Task: estimate the PBEsol result for the (110) surface of Zr4TiC5 in I4/mmm (4.6 Å film).
Answer: calculated band-gap energy 0.0 eV